Calculated properties

GGA-PBEsol run on HgF2 (space group Fm-3m), at 3 GPa (remark: without LO-TO splitting) finished: top optical phonon = 253 cm-1